First-principles data

We ran MEAM (force field) on CuZr (Pm-3m) and found that its volume per atom is 17.3 Å3/atom.